First-principles data

ordered PbS0.8Se0.2 [I4/mmm, no. 139] | PET-OMAD-S (machine-learned potential) | formation energy: -0.54 eV per atom